We ran r2SCAN meta-GGA on a Si3≡Si• dangling bond near the SiO2/Si(001) interface, model 3 (0.8 Å into the Si from interface 2, total charge 0, reaction: Si• + HCl → Si-Cl + H) (remark: one path at one site in one model; the released atom ends up bonded, not free; may include a change elsewhere in the stack; not checked against measurements) and found that its transition-state energy relative to the isolated neutral dangling bond and gas-phase HCl is 1.33 eV and its formation energy of the final state from the neutral dangling bond and gas-phase HCl is 0.22 eV.
We ran RPBE on a Si₂Ge≡Si• defect at the SiO2/Si0.5Ge0.5(001) interface, Si0.5Ge0.5 pseudomorphic to Si (0.8 Å into the Si0.5Ge0.5 from interface 2, total charge 0, reaction: Si• + HCl → Si-Cl + H) (remark: one path at one site in one model; a route with other bond changes is lower; the released atom ends up bonded, not free; more than one step, with one saddle converged; not checked against measurements) and found that its transition-state energy relative to the isolated neutral dangling bond and gas-phase HCl is 2.25 eV.